DFT results

formula & symmetry & case & method & density of states within about 0.4 eV of the Fermi level [states/eV per atom] & energy relative to the unstrained cell [meV/atom] & uniaxial stress, positive in tension [GPa] \\
\hline
Pt3TaSe8 & C2/m & +1.6% uniaxial deformation along [001] & HSE06+D3(BJ) & 0.236 & 1.751 & 1.722 \\